Compound  Symmetry  System  Method  Remark  Result
a-HfO<sub>2</sub> slab with 6.7 surface OH per nm²  -  reaction O-H* + HfCl4 → O-HfCl3* + HCl at a full inhibitor layer of ethanol (bound by EtOH + OH* → C2H5O* + H2O; 5.9 per nm²), 1.19 nm² cell, gas at 10 Pa  transition-state theory on rev-vdW-DF2//r2SCAN+rVV10  not checked against measurements; one patch of a glass that a learned potential made; with estimated vibrations  log10 of the net rate per site in s⁻¹, ignoring competing reactions (150 °C) -14.8; log10 of the net rate per site in s⁻¹, ignoring competing reactions (250 °C) -12.2; log10 of the net rate per site in s⁻¹, ignoring competing reactions (350 °C) -10.4
a-InGaZnO<sub>4</sub> (low density, 5.24 g/cc)  -  O atom (of a hydroxyl; neighbours In at 2.11 Å (which has 5 O), Zn at 2.17 Å (4 O), Zn at 2.19 Å (4 O); H at 0.973 Å; 0.97 Å from the defect) at interstitial H (charge +1; as a hydroxyl; nearest metals In at 2.6 Å, Zn at 2.7 Å, Zn at 2.7 Å, Zn at 2.7 Å and Ga at 3.3 Å)  r2SCAN with half a core hole  such values missed their lab check; a learned potential made the glass  shift of the onset of the O K-edge absorption (relative to the same atom without the defect) 2.04 eV; shift of the centroid of the O K-edge absorption (relative to the same atom without the defect) 1.35 eV
the gas-phase abstraction Al(CH3)2Cl + OH → Al(CH2)(CH3)Cl + H2O  -  -  transition-state theory with Eckart tunneling on r2SCAN-D4//ωB97X-D3(BJ)  in ωB97M-V at 300 °C it's limited by collisions, so only an upper bound; overstated, as the saddle lies below the reactants; the pair may be trapped as a complex  log10 of the rate constant in cm³ molecule⁻¹ s⁻¹ (100 °C, high-pressure limit) -9.2; log10 of the rate constant in cm³ molecule⁻¹ s⁻¹ (200 °C, high-pressure limit) -9.2; log10 of the rate constant in cm³ molecule⁻¹ s⁻¹ (300 °C, high-pressure limit) -9.1; log10 of the rate constant in cm³ molecule⁻¹ s⁻¹ (400 °C, high-pressure limit) -9.1
a-SiO<sub>2</sub> slab with 4.1 surface OH per nm²  -  reaction CF3COOH → O2CCF3* + H* (opening one of the surface's Si-O bonds), 1.45 nm² cell  r2SCAN+rVV10  one patch of a glass that a learned potential made; the slab has a lower form  Bader charge of the reacting Si atom at the transition state 3.33 e; Bader charge of the reacting H atom at the transition state 0.67 e
β-Si<sub>3</sub>N<sub>4</sub>(0001) slab carrying 6.0 OH and 6.0 NH surface groups per nm²  -  reaction RuCpEt(CO)2 → Ru(C5H5)Et(CO)* + CO (RuCpEt(CO)2 = dicarbonyl(cyclopentadienyl)(ethyl)ruthenium), 1.50 nm² cell  rev-vdW-DF2//r2SCAN+rVV10  not checked against measurements; the slab has a lower form  reaction energy (from the separated reactants to the adsorbed products) 1.21 eV; reaction energy (from the separated reactants to the separated products) 1.26 eV; desorption energy of the gaseous product 0.05 eV
isolated slab of 6 cation layers cleaved from bulk rutile TiO<sub>2</sub> (P42/mnm) along the (100) plane  -  bare  one-shot HSE06 on r2SCAN+rVV10 orbitals and geometries  this method missed its lab check; the k-mesh can miss a band edge  ionisation energy (from the bulk band edge, mean of both faces) 8.37 eV
gaseous MnOCl2⁺  -  rearranged, cation of: dichlorooxomanganese  ωB97M-V//ωB97X-D3(BJ)  -  ground-state spin multiplicity 5
bare Cu(111)  -  O atom (bonded to C, and to Cu of the surface) of intact adsorbed benzaldehyde, coverage 1.14 per nm²  r2SCAN ΔSCF on r2SCAN+rVV10 geometries  its lab check passed, but had no case like this  core-level O 1s binding energy (from the Fermi level, calibrated to one measured line) 530.29 eV
the superlattice extrinsic stacking fault on (1 1 1) with displacement vector 1/3[-1 -1 2] on each of two planes in L12 Al3Sc  -  -  PBEsol + Landauer transport  the same calculation in r2SCAN missed its lab check on pure metals' clean boundaries  specific resistance 0.887 fΩ m²; mean electron reflection probability 32.6 %; Landauer conductance per area 0.3676 ×10¹⁵ S/m²
amorphous In-Ga-Zn oxide (In:Ga:Zn = 5:1:3)  -  Zn atom (bonded to 4 O at 1.89 to 2.10 Å), defect-free, quenched sample 4  r2SCAN with semicore states  such values missed their lab check; a learned potential made the glass  quadrupole coupling C_Q of ⁶⁷Zn -27.1 MHz
monoclinic ZrO2  P21/c  Hf on Zr's site next to interstitial O, charge +2, C1 symmetry  HSE06 at r2SCAN's lattice  -  mean distance from O to 2 O neighbours (for the defect's O) 1.432 Å
a shorted capacitor of tetragonal (P4mm) BaTiO3 (001) between Pt(001) electrodes  -  16 cation planes thick, ending in TiO2 below and BaO above, fcc Pt strained to fit the film, abrupt single-domain model, polarized toward the top interface, reached by spontaneous reversal from the opposite polarity  HSE06 band edges on the r2SCAN+rVV10 line-up  this method missed its lab check  electron barrier (interface that the polarization points away from) 0.81 eV; electron barrier (interface that the polarization points toward) 1.46 eV; hole barrier (interface that the polarization points away from) 2.54 eV; hole barrier (interface that the polarization points toward) 1.89 eV
clean Ir(111) surface  -  surface Ir atom (bonded to 9 Ir, and to C of the adsorbate; 0.2 Å above the adsorbate-free surface's top heavy atom; one of 2 alike) beside reacted CoCp(CO)2 (split into C5H5Co (on Ir) and 2 × CO (on Ir)), coverage 0.98 per nm²  PBEsol ΔSCF on r2SCAN+rVV10 geometries  its lab check passed, but had no case like this; other products may be lower  core-level Ir 4f7/2 binding energy (from the Fermi level, calibrated to one measured line) 61.05 eV; core-level Ir 4f7/2 binding-energy shift (relative to the substrate's own line) 0.24 eV
SiO<sub>2</sub>/4H-SiC (polar faces)  -  O atom (bonded to 2 Si at 1.58 to 1.84 Å with an angle of 115°; 1.8 Å from the defect's centre; 3.0 Å into the amorphous SiO2 from the interface at the Si face (0001) of 4H-SiC) at a Si dangling bond (backed by three O) (charge -1; 4.7 Å into the amorphous SiO2 from the interface at the Si face (0001) of 4H-SiC) in a stack  r2SCAN ΔSCF on HSE06 geometries  atoms' shifts narrowly missed their lab check; one small model of the interface  core-level O 1s binding-energy shift (relative to the mean line inside the amorphous SiO2 without the defect) -2.65 eV
fcc Rh(100) roughened by a half-monolayer strip of its own atoms between two straight steps  -  steps about 13.4 Å apart, 72 Å² surface cell  PBEsol + Boltzmann transport  the same calculation in r2SCAN missed its lab check  diffuseness 1 - p of electron scattering (share of drift momentum lost, 0 if specular) 0.609; added resistivity times thickness per surface of a thick film (averaged over current directions) 4.08 μΩ cm nm; added resistivity times thickness per surface of a thick film (current along [011], parallel to the steps) 3.39 μΩ cm nm; added resistivity times thickness per surface of a thick film (current along [01-1], across the steps) 4.78 μΩ cm nm
gaseous InMe(iBu)  -  name: isobutyl(methyl)indium  ωB97X-D3(BJ)  -  zero-point energy 4.261 eV